Relaxed structures from a DFT study of interstitial B near the interface of amorphous Al2O3 on amorphous InGa3Zn2O8

They can include metastable forms and reference structures, such as a clean host or a free molecule. Learned potentials proposed many of the starting structures, and made any amorphous part.

A periodic cell (Al52BGa30In10O158Zn20, charge +3), relaxed in r2SCAN:
271
Lattice="11 0 0 0 11 0 0 0 25.3497" pbc="T T T"
O 7.905 9.262 0.089
O 0.208 9.868 0.209
In 2.646 3.925 0.525
Zn 7.494 0.122 0.65
Zn 3.569 0.699 0.694
Ga 9.535 8.961 0.926
Ga 5.668 5.187 0.985
O 6.184 7.048 1.018
Ga 3.245 7.36 1.04
O 3.827 5.571 1.119
O 5.727 3.204 1.194
O 1.425 7.689 1.165
In 0.093 6.049 1.305
O 3.225 10.055 1.612
O 2.973 2.286 1.711
O 8.92 3.692 1.724
O 0.217 0.92 1.793
Zn 1.353 10.136 1.864
Zn 10.673 2.832 2.035
O 6.227 0.351 2.119
O 8.905 10.45 2.111
O 9.882 7.601 2.243
O 0.803 4.393 2.407
Ga 5.981 2.081 2.595
O 4.062 7.843 2.649
O 6.126 5.324 2.881
Ga 5.81 7.217 2.992
Ga 10.142 0.255 3.259
Zn 7.951 4.313 3.252
Ga 3.812 9.815 3.348
O 7.329 8.112 3.416
Ga 2.805 2.017 3.504
In 7.2 10.144 3.548
O 0.352 9.796 3.565
O 7.301 2.524 3.794
O 1.102 6.7 3.827
Ga 10.86 8.017 3.793
O 4.634 2.488 3.889
O 2.728 0.285 3.953
Zn 4.815 4.55 4.013
O 10.071 1.917 4.139
Ga 1.31 4.805 4.141
Zn 2.993 7.083 4.289
O 5.326 9.909 4.38
Zn 8.392 7.079 4.507
O 1.755 2.917 4.66
O 3.139 5.152 4.705
O 8.599 5.272 4.738
O 8.767 10.796 4.838
O 2.936 8.901 4.938
O 5.101 7.22 4.995
Ga 8.354 1.687 5.074
Zn 1.594 10.318 5.107
O 9.906 7.957 5.41
Ga 5.432 2.398 5.607
O 5.896 4.184 5.71
Zn 10.785 2.854 5.802
O 0.547 4.691 5.866
Ga 4.603 8.86 5.887
O 6.7 1.131 5.976
Zn 4.824 5.929 6.352
O 8.847 2.801 6.507
In 2.451 3.837 6.609
In 7.755 4.812 6.62
O 0.516 10.233 6.641
Zn 10.764 6.267 6.691
In 9.235 9.657 6.653
O 4.013 2.371 6.777
O 4.543 10.454 6.939
O 7.172 9.204 7.108
Ga 6.324 10.816 7.262
O 1.413 7.03 7.391
O 0.97 2.399 7.462
O 9.229 5.813 7.646
O 6.283 6.101 7.628
O 3.707 5.094 7.73
O 4.226 8.073 7.734
Zn 1.496 0.522 7.808
Ga 0.906 8.697 7.757
O 8.985 0.22 8.12
O 10.146 8.695 8.35
Ga 4.498 1.914 8.487
In 8.101 2.129 8.463
O 6.182 1.133 8.625
Ga 3.885 9.82 8.634
O 7.152 3.997 8.739
Zn 2.956 6.722 8.683
In 6.211 7.875 8.754
O 2.026 9.63 8.811
O 3.211 0.74 8.947
Ga 5.415 4.859 8.877
Ga 0.394 2.73 9.231
Zn 8.877 5.071 9.372
O 9.651 3.195 9.533
O 5.497 9.702 9.605
O 4.582 3.304 9.685
O 0.288 0.888 9.773
O 1.665 3.958 9.778
Ga 9.514 7.863 9.837
O 4.865 6.312 9.945
Ga 9.633 10.949 9.851
O 7.78 7.339 9.983
Zn 1.968 0.104 10.408
Zn 6.305 0.214 10.549
O 10.067 6.242 10.482
O 8.21 0.995 10.568
O 2.116 6.987 10.554
Ga 3.127 3.356 10.814
O 9.844 9.435 10.926
In 0.83 5.429 11.143
O 3.021 9.814 11.306
O 2.484 1.796 11.562
In 9.142 2.579 11.672
Zn 7.873 6.334 11.732
Ga 4.463 6.371 11.752
O 10.994 3.554 11.941
Ga 2.214 8.309 11.874
O 5.335 1.015 12.038
O 3.518 4.702 12.029
O 8.179 4.446 12.109
O 6.094 6.887 12.422
Zn 3.703 0.151 12.543
O 10.31 1.124 12.828
Ga 1.1 1.585 12.824
Ga 9.869 9.076 12.778
O 3.491 7.464 12.962
O 8.506 7.834 12.97
O 0.655 8.34 12.979
O 0.69 5.645 13.262
Ga 6.17 1.871 13.397
O 1.976 0.081 13.503
Ga 6.739 8.242 13.532
O 8.022 2.133 13.63
Al 0.055 4.079 13.649
O 5.958 3.68 13.665
Al 7.8 4.095 13.813
Zn 4.074 4.151 13.766
O 6.549 10.03 13.783
O 1.277 2.891 14.084
Al 0.74 7.059 14.246
O 9.698 10.041 14.344
Ga 9.441 0.965 14.57
O 9.555 4.096 14.58
O 7.484 5.586 14.809
Al 3.743 7.5 14.795
O 4.199 5.707 15.03
O 5.513 1.365 15.113
O 5.769 7.612 15.097
O 3.356 9.298 15.084
Al 1.986 10.472 15.137
O 2.096 6.809 15.293
O 10.343 7.28 15.264
Al 6.48 10.85 15.311
O 3.281 3.44 15.525
Al 5.868 5.782 15.636
Al 8.803 6.472 15.684
Al 1.452 2.533 15.85
Al 9.933 8.995 15.795
O 8.087 0.362 15.91
O 10.543 1.935 15.884
Al 2.566 5.148 15.916
O 2.26 0.957 16.042
O 0.637 9.654 16.043
O 8.292 8.201 16.066
Al 4.792 2.695 16.16
O 0.856 4.307 16.185
Al 9.88 3.607 16.382
O 5.828 4.118 16.506
O 5.755 9.82 16.53
Al 6.609 8.216 16.709
Al 4.08 9.37 16.716
O 8.167 2.899 16.914
O 9.054 5.22 16.956
O 4.108 7.668 17.046
O 6.723 6.365 17.196
Al 7.372 4.428 17.35
Al 8.056 1.244 17.455
O 4.328 1.914 17.643
O 2.913 10.181 17.642
O 2.69 5.337 17.674
O 1.605 2.548 17.832
Al 1.136 9.616 17.777
Al 2.701 1.009 17.895
Al 1.222 4.365 18.233
Al 2.938 7.02 18.178
O 10.267 9.128 18.24
O 6.61 0.675 18.331
O 10.369 3.495 18.257
O 1.45 7.966 18.312
O 6.95 8.557 18.433
O 9.44 0.866 18.498
O 0.973 0.219 18.594
Al 0.005 1.838 18.59
O 0.197 5.758 18.722
Al 7.315 6.861 18.909
Al 9.536 5.057 18.98
Al 10.776 7.469 18.974
O 7.591 4.717 19.103
Al 5.15 1.576 19.176
O 9.043 6.848 19.175
Al 6.469 10.085 19.289
Al 9.545 10.323 19.381
O 3.383 0.93 19.694
O 4.858 9.333 19.704
O 3.5 6.887 19.839
O 1.906 4.282 20.138
O 6.039 6.444 20.076
O 5.901 2.913 20.156
O 8.011 10.129 20.22
O 0.566 1.913 20.307
Al 1.204 0.173 20.442
Al 6.198 4.695 20.475
O 5.679 0.44 20.589
O 2.279 9.709 20.645
Al 5.056 7.84 20.688
Al 3.947 10.52 20.701
O 9.859 4.66 20.763
Al 3.029 5.505 20.798
O 0.123 7.565 20.774
O 10.598 10.419 20.769
Al 1.437 3.012 21.307
Al 6.521 1.73 21.469
O 4.472 4.734 21.492
Al 2.003 8.129 21.486
Al 0.235 5.542 21.597
O 8.246 2.115 21.686
O 6.388 8.527 21.737
Al 8.776 3.818 21.855
O 1.866 6.302 21.871
Al 7.65 9.661 21.896
O 7.28 4.808 21.961
O 3.778 8.089 21.993
O 1.209 0.432 22.268
O 2.851 2.46 22.265
Al 10.309 7.965 22.278
O 0.598 3.997 22.529
O 9.234 9.27 22.58
Al 10.717 10.489 22.572
O 4.017 10.899 22.568
Al 4.251 3.44 22.686
O 7.11 0.145 22.864
O 5.745 2.5 22.863
O 10.087 6.333 22.874
O 0.793 8.787 22.97
Al 2.625 0.88 23.118
Al 8.556 1.527 23.421
Al 6.874 5.694 23.439
O 9.234 3.376 23.547
Al 4.375 7.989 23.607
Al 5.468 10.79 23.631
O 10.023 0.589 23.822
O 5.543 6.707 23.834
O 8.078 6.843 24.118
Al 10.984 4.053 24.215
B 9.506 6.523 24.273
O 5.5 9.176 24.334
O 4.162 3.575 24.431
O 2.934 8.03 24.631
O 2.038 0.796 24.75
Al 5.76 2.634 24.781
O 6.782 4.481 24.774
Al 1.067 8.378 24.815
O 5.136 0.929 24.921
O 7.641 1.895 24.948
O 10.297 7.586 24.899
O 1.222 5.097 25.017
O 9.698 5.282 25.048
Al 6.765 7.97 24.955
Al 0.295 0.88 25.27
O 0.065 2.668 25.294
Ga 8.443 3.725 25.336

A periodic cell (Al52BGa30In10O158Zn20, charge +2, net moment 1 μB), relaxed in r2SCAN:
271
Lattice="11 0 0 0 11 0 0 0 25.3497" pbc="T T T"
O 7.909 9.267 0.067
O 0.215 9.872 0.192
In 2.642 3.924 0.54
Zn 7.508 0.126 0.658
Zn 3.572 0.692 0.697
Ga 9.538 8.966 0.913
Ga 5.668 5.19 0.987
O 6.185 7.051 1.009
Ga 3.247 7.367 1.033
O 3.828 5.577 1.1
O 1.425 7.683 1.146
O 5.728 3.206 1.19
In 0.101 6.04 1.314
O 3.226 10.034 1.588
O 2.988 2.277 1.708
O 8.931 3.724 1.724
O 0.226 0.912 1.79
Zn 1.354 10.141 1.868
O 6.223 0.352 2.109
Zn 10.661 2.823 2.069
O 8.909 10.454 2.09
O 9.883 7.601 2.213
O 0.837 4.369 2.382
Ga 5.978 2.082 2.594
O 4.062 7.837 2.644
O 6.12 5.327 2.876
Ga 5.812 7.219 3.002
Ga 10.14 0.248 3.259
Zn 7.949 4.336 3.253
Ga 3.811 9.802 3.332
O 7.337 8.117 3.403
Ga 2.806 2.01 3.503
O 0.346 9.783 3.557
In 7.198 10.151 3.55
O 7.309 2.538 3.771
O 1.089 6.685 3.784
Ga 10.839 8.004 3.782
O 2.714 0.269 3.921
O 4.633 2.483 3.889
Zn 4.816 4.549 4.021
O 10.073 1.935 4.105
Ga 1.314 4.793 4.129
Zn 2.978 7.078 4.277
O 5.319 9.904 4.369
Zn 8.355 7.108 4.567
O 1.757 2.911 4.657
O 3.135 5.157 4.698
O 8.584 5.293 4.744
O 8.782 10.808 4.819
O 2.936 8.89 4.926
O 5.117 7.215 4.985
Ga 8.352 1.698 5.055
Zn 1.593 10.305 5.099
O 9.913 7.955 5.414
Ga 5.42 2.395 5.615
O 5.892 4.179 5.711
Zn 10.784 2.85 5.797
O 0.537 4.694 5.847
O 6.695 1.124 5.947
Ga 4.604 8.853 5.879
Zn 4.829 5.931 6.353
O 8.845 2.8 6.496
In 2.442 3.847 6.618
In 7.759 4.807 6.625
O 0.534 10.232 6.649
Zn 10.762 6.271 6.678
In 9.243 9.668 6.656
O 3.997 2.365 6.778
O 4.54 10.451 6.931
O 7.173 9.202 7.095
Ga 6.325 10.817 7.244
O 1.413 7.023 7.397
O 0.96 2.405 7.459
O 9.233 5.818 7.65
O 6.291 6.102 7.627
O 3.716 5.096 7.734
O 4.234 8.066 7.718
Zn 1.522 0.535 7.779
Ga 0.911 8.695 7.765
O 8.986 0.222 8.124
O 10.151 8.703 8.362
Ga 4.494 1.911 8.488
In 8.101 2.128 8.461
O 6.179 1.126 8.614
Ga 3.889 9.809 8.625
O 7.154 3.998 8.748
Zn 2.96 6.724 8.682
In 6.223 7.878 8.745
O 2.039 9.598 8.837
O 3.204 0.732 8.942
Ga 5.418 4.859 8.877
Ga 0.391 2.722 9.23
Zn 8.884 5.069 9.37
O 9.649 3.195 9.54
O 5.489 9.692 9.612
O 4.587 3.298 9.69
O 0.282 0.889 9.795
O 1.665 3.952 9.783
Ga 9.518 7.86 9.841
O 4.871 6.316 9.944
Ga 9.63 10.942 9.856
O 7.782 7.344 9.994
Zn 1.954 0.078 10.393
Zn 6.305 0.208 10.542
O 10.063 6.239 10.5
O 8.203 0.986 10.579
O 2.137 6.978 10.574
Ga 3.129 3.352 10.813
O 9.845 9.428 10.942
In 0.834 5.424 11.14
O 3.016 9.819 11.328
O 2.49 1.792 11.57
In 9.135 2.576 11.667
Zn 7.872 6.326 11.728
Ga 4.454 6.376 11.744
O 10.995 3.542 11.948
Ga 2.213 8.31 11.882
O 5.339 1.015 12.044
O 3.52 4.701 12.031
O 8.179 4.442 12.129
O 6.09 6.877 12.43
Zn 3.687 0.179 12.533
O 10.3 1.128 12.844
Ga 1.09 1.592 12.814
Ga 9.865 9.068 12.784
O 3.492 7.463 12.973
O 8.508 7.817 12.993
O 0.657 8.34 12.996
O 0.691 5.64 13.269
Ga 6.171 1.868 13.401
O 1.962 0.09 13.511
Ga 6.738 8.234 13.531
Al 0.05 4.075 13.648
O 8.02 2.134 13.653
O 5.956 3.675 13.691
Al 7.8 4.086 13.827
Zn 4.073 4.15 13.763
O 6.556 10.021 13.793
O 1.269 2.889 14.092
Al 0.743 7.053 14.25
O 9.696 10.035 14.353
Ga 9.442 0.962 14.575
O 9.559 4.101 14.595
O 7.483 5.574 14.828
Al 3.742 7.497 14.797
O 4.197 5.703 15.039
O 5.515 1.359 15.123
O 5.771 7.606 15.105
O 3.352 9.295 15.093
Al 1.983 10.471 15.134
O 2.097 6.805 15.302
O 10.351 7.273 15.277
Al 6.483 10.846 15.316
O 3.28 3.435 15.529
Al 5.865 5.778 15.643
Al 8.809 6.466 15.684
Al 9.935 8.99 15.797
O 8.089 0.357 15.919
O 10.544 1.932 15.901
Al 1.452 2.529 15.853
Al 2.568 5.143 15.919
O 2.26 0.952 16.05
O 0.638 9.652 16.049
O 8.296 8.192 16.077
Al 4.794 2.692 16.16
O 0.86 4.306 16.199
Al 9.883 3.607 16.389
O 5.823 4.115 16.52
O 5.756 9.817 16.536
Al 6.61 8.211 16.712
Al 4.08 9.369 16.72
O 8.167 2.901 16.92
O 9.056 5.222 16.967
O 4.111 7.668 17.053
O 6.719 6.362 17.206
Al 7.371 4.43 17.354
Al 8.056 1.245 17.458
O 4.329 1.911 17.645
O 2.694 5.335 17.677
O 2.917 10.179 17.652
O 1.608 2.546 17.836
Al 1.139 9.615 17.78
Al 2.702 1.008 17.896
Al 1.224 4.364 18.233
Al 2.938 7.019 18.177
O 10.269 9.129 18.246
O 6.611 0.675 18.333
O 10.371 3.496 18.261
O 1.451 7.965 18.313
O 6.951 8.555 18.438
O 9.44 0.868 18.501
O 0.973 0.218 18.594
Al 0.007 1.838 18.587
O 0.2 5.758 18.727
Al 7.316 6.859 18.913
Al 9.538 5.058 18.979
Al 10.777 7.47 18.978
O 7.592 4.717 19.107
Al 5.151 1.576 19.177
O 9.045 6.848 19.18
Al 6.469 10.084 19.291
Al 9.547 10.326 19.383
O 3.38 0.931 19.698
O 4.856 9.333 19.699
O 3.506 6.883 19.835
O 1.911 4.279 20.135
O 6.039 6.442 20.078
O 5.902 2.911 20.156
O 8.013 10.134 20.219
O 0.567 1.914 20.305
Al 1.208 0.177 20.441
Al 6.197 4.693 20.477
O 5.677 0.439 20.587
O 2.278 9.708 20.639
Al 5.054 7.84 20.683
Al 3.945 10.518 20.701
O 9.861 4.657 20.759
Al 3.029 5.505 20.795
O 0.123 7.577 20.774
O 10.6 10.427 20.769
Al 1.44 3.011 21.305
Al 6.522 1.724 21.474
O 4.471 4.733 21.489
Al 1.998 8.133 21.487
Al 0.233 5.537 21.599
O 8.247 2.116 21.682
O 6.389 8.533 21.723
Al 8.775 3.819 21.851
O 1.863 6.302 21.864
Al 7.652 9.664 21.894
O 7.28 4.808 21.958
O 3.777 8.091 21.986
O 1.216 0.434 22.265
O 2.856 2.461 22.258
Al 10.312 7.965 22.285
O 0.6 3.994 22.526
O 9.237 9.273 22.574
Al 10.721 10.492 22.57
O 4.017 10.899 22.564
Al 4.251 3.443 22.689
O 7.105 0.15 22.853
O 5.746 2.505 22.86
O 10.083 6.328 22.858
O 0.799 8.79 22.96
Al 2.629 0.884 23.119
Al 8.563 1.538 23.421
Al 6.876 5.692 23.439
O 9.234 3.38 23.54
Al 4.376 7.987 23.6
Al 5.468 10.791 23.63
O 10.024 0.593 23.813
O 5.544 6.705 23.816
O 8.079 6.842 24.111
Al 10.986 4.05 24.217
B 9.509 6.523 24.266
O 5.502 9.174 24.323
O 4.159 3.575 24.43
O 2.935 8.033 24.616
O 2.039 0.81 24.747
Al 5.759 2.637 24.782
O 6.785 4.48 24.768
Al 1.069 8.379 24.81
O 5.131 0.933 24.911
O 7.643 1.899 24.944
O 10.3 7.595 24.868
O 1.225 5.091 25.008
O 9.704 5.287 25.038
Al 6.77 7.972 24.952
Al 0.296 0.882 25.273
O 0.044 2.665 25.295
Ga 8.447 3.729 25.34

A periodic cell (Al52BGa30In10O158Zn20, charge +2, net moment 1 μB), relaxed in r2SCAN:
271
Lattice="11 0 0 0 11 0 0 0 25.3497" pbc="T T T"
O 7.888 9.287 0.185
O 0.253 9.875 0.295
In 2.548 3.985 0.485
Zn 3.532 0.642 0.638
Zn 7.385 0.103 0.697
O 5.607 7.307 0.778
Ga 5.642 5.408 0.948
Ga 3.514 7.444 0.981
Ga 9.573 9.03 0.96
O 6.027 3.05 1.115
O 3.756 5.537 1.09
O 1.584 7.797 1.202
O 8.124 5.893 1.287
In 0.243 6.254 1.433
O 9.117 3.705 1.546
B 9.094 5.078 1.475
O 3.001 2.299 1.667
O 3.283 10.081 1.694
O 0.24 0.915 1.798
Zn 0.176 2.789 1.779
Zn 1.414 9.817 1.909
O 6.153 0.236 2.188
O 8.909 10.5 2.165
O 0.969 4.395 2.376
O 9.898 7.787 2.409
Ga 6.033 2 2.598
O 5.931 5.506 2.825
O 3.928 7.85 2.798
Ga 10.189 0.312 3.246
Zn 8.407 6.619 3.277
O 7.218 8.053 3.26
Ga 5.598 7.281 3.366
Ga 3.847 9.832 3.429
Ga 2.865 2.008 3.468
Zn 8.811 3.589 3.614
O 0.396 9.851 3.633
In 7.239 10.06 3.579
O 7.431 2.281 3.754
O 0.99 6.672 3.787
O 4.704 2.503 3.859
Zn 4.798 4.537 3.955
Ga 10.824 8.096 4.016
O 2.863 0.325 4.081
O 10.019 1.968 4.223
Ga 1.355 4.762 4.157
Zn 2.832 7.123 4.362
O 8.731 5.223 4.504
O 5.368 9.787 4.455
O 1.823 2.912 4.635
O 3.147 5.198 4.742
O 8.792 10.713 4.902
O 2.901 8.916 5.052
Ga 8.299 1.497 5.247
O 5.068 7.227 5.174
Zn 1.627 10.408 5.169
Ga 5.423 2.39 5.627
O 5.938 4.172 5.639
O 10.027 7.953 5.623
Zn 10.711 2.886 5.948
O 0.544 4.672 5.856
O 6.624 1.067 6.022
Ga 4.555 8.865 6.015
Zn 4.773 5.836 6.393
O 8.77 2.8 6.515
In 7.763 4.926 6.463
In 2.429 3.826 6.641
Zn 10.758 6.309 6.638
In 9.184 9.568 6.725
O 0.521 10.279 6.679
O 4.018 2.396 6.793
O 4.519 10.458 7.028
O 7.134 9.175 7.177
O 1.415 7.037 7.392
Ga 6.302 10.784 7.404
O 0.951 2.416 7.487
O 9.263 5.684 7.577
O 6.279 6.071 7.613
Ga 0.893 8.708 7.746
Zn 1.485 0.524 7.849
O 3.671 5.072 7.778
O 4.208 8.072 7.836
O 8.922 0.233 8.118
O 10.161 8.744 8.442
Ga 4.477 1.914 8.512
In 8.088 2.18 8.541
O 6.172 1.177 8.668
Zn 2.914 6.709 8.721
Ga 3.864 9.807 8.74
O 7.159 4.027 8.82
In 6.207 7.84 8.786
O 2.002 9.611 8.847
Ga 5.447 4.845 8.921
O 3.184 0.745 8.958
Ga 0.396 2.743 9.273
Zn 8.833 5.125 9.358
O 9.668 3.227 9.57
O 5.559 9.738 9.594
O 4.572 3.306 9.698
O 0.275 0.887 9.764
O 1.66 3.972 9.802
Ga 9.616 10.951 9.847
O 7.822 7.281 9.949
Ga 9.544 7.891 9.93
O 4.898 6.305 9.961
Zn 1.941 0.078 10.423
O 10.1 6.237 10.456
Zn 6.343 0.237 10.587
O 8.226 1.03 10.577
O 2.117 6.962 10.581
Ga 3.122 3.363 10.829
O 9.823 9.472 10.98
In 0.812 5.41 11.214
O 3.077 9.79 11.246
O 2.482 1.774 11.507
In 9.199 2.608 11.716
Zn 7.893 6.337 11.755
Ga 4.483 6.377 11.768
Ga 2.231 8.31 11.873
O 5.334 1.05 12.024
O 3.535 4.707 12.033
O 0.049 3.547 12.055
O 8.198 4.46 12.088
O 6.12 6.932 12.391
Zn 3.723 0.152 12.507
O 10.314 1.056 12.802
Ga 1.089 1.562 12.765
Ga 9.892 9.125 12.848
O 3.522 7.489 12.951
O 8.537 7.86 12.959
O 0.672 8.359 12.976
O 0.706 5.674 13.302
O 1.997 0.044 13.428
Ga 6.196 1.892 13.377
Ga 6.773 8.27 13.523
O 8.043 2.127 13.6
O 5.997 3.704 13.63
O 6.582 10.066 13.731
Al 0.197 4.088 13.848
Zn 4.111 4.142 13.758
Al 7.839 4.112 13.795
O 1.402 2.792 14.027
Al 0.75 7.103 14.276
O 9.729 10.044 14.431
Ga 9.467 0.954 14.574
O 9.555 4.033 14.55
O 7.525 5.629 14.753
Al 3.781 7.527 14.79
O 4.227 5.726 14.987
O 5.533 1.386 15.083
O 5.791 7.638 15.06
O 3.424 9.33 15.056
Al 2.057 10.497 15.081
O 2.136 6.853 15.278
O 10.375 7.317 15.321
Al 6.5 10.869 15.272
O 3.329 3.457 15.502
Al 5.904 5.81 15.585
Al 8.808 6.526 15.682
Al 1.54 2.529 15.798
O 0.855 4.321 15.826
Al 2.565 5.161 15.842
O 8.085 0.399 15.884
O 10.585 1.921 15.875
Al 9.99 9.03 15.946
O 2.361 0.966 16.005
O 8.296 8.24 16.046
O 0.741 9.687 15.983
Al 4.84 2.723 16.141
Al 9.876 3.594 16.34
O 5.875 4.148 16.439
O 5.79 9.837 16.485
Al 6.628 8.239 16.697
Al 4.126 9.388 16.699
O 8.177 2.902 16.927
O 9.067 5.217 16.893
O 4.135 7.677 17.005
O 6.752 6.393 17.142
Al 7.393 4.453 17.318
Al 8.046 1.241 17.444
O 4.414 1.985 17.644
O 2.655 5.311 17.596
O 3.003 10.233 17.64
O 1.647 2.592 17.735
Al 1.252 9.67 17.703
Al 2.792 1.062 17.883
O 10.254 9.157 18.011
Al 2.944 6.996 18.108
O 10.433 3.512 18.158
O 1.493 8 18.158
O 6.626 0.653 18.325
Al 1.273 4.35 18.338
O 6.924 8.573 18.426
O 0.999 0.237 18.529
O 9.44 0.831 18.451
Al 0.009 1.818 18.467
O 0.233 5.785 18.57
Al 10.842 7.505 18.84
Al 9.566 5.104 18.884
Al 7.339 6.874 18.881
O 7.627 4.805 19.044
O 9.091 6.915 19.029
Al 5.233 1.6 19.198
Al 6.467 10.1 19.341
Al 9.517 10.253 19.296
O 3.503 0.984 19.649
O 4.837 9.385 19.682
O 3.512 6.809 19.756
O 6.047 6.455 20.038
O 6.053 2.963 20.127
O 1.889 4.229 20.093
O 0.508 1.894 20.194
O 8.032 10.049 20.214
Al 1.057 0.165 20.419
Al 6.306 4.734 20.471
O 5.817 0.52 20.639
O 9.918 4.781 20.614
O 0.266 7.658 20.571
Al 4.976 7.826 20.609
O 2.208 9.773 20.557
Al 3.867 10.528 20.648
O 10.516 10.319 20.712
Al 2.971 5.488 20.781
Al 1.205 3.044 21.267
O 4.417 4.646 21.394
Al 0.029 6.055 21.353
Al 6.644 1.897 21.48
Al 1.826 8.188 21.479
O 6.309 8.502 21.659
O 1.771 6.23 21.85
O 3.65 8.156 21.866
Al 7.682 9.483 21.861
O 7.344 4.857 21.978
O 8.327 2.302 22.055
O 1.075 0.381 22.22
O 2.647 2.504 22.245
Al 9.128 4.217 22.162
O 0.088 3.646 22.481
Al 10.718 10.123 22.516
O 3.962 10.966 22.475
Al 4.123 3.409 22.603
O 9.918 6.077 22.711
O 9.188 8.998 22.68
O 5.641 2.472 22.86
O 7.176 10.991 22.874
Al 2.503 0.856 23.016
O 0.902 8.805 23.016
Al 8.528 1.133 23.388
Al 6.665 5.747 23.354
O 5.108 6.413 23.497
Al 4.285 7.913 23.454
Al 5.432 10.779 23.483
Al 9.348 7.451 23.574
O 10.046 0.346 23.812
O 7.673 7.052 24.027
O 9.164 4.026 24.076
O 5.438 9.144 24.144
Al 10.943 3.927 24.186
O 3.947 3.433 24.391
O 2.958 8.035 24.612
O 2.076 0.613 24.685
Al 5.492 2.59 24.733
O 6.514 4.543 24.74
Al 1.133 8.399 24.769
O 5.162 0.834 24.895
O 7.781 1.689 24.918
O 10.359 7.65 25.041
Al 6.653 8.159 24.997
O 0.941 5.095 25.059
Al 0.34 0.703 25.194
O 0.283 2.52 25.17
Ga 7.961 3.472 25.34
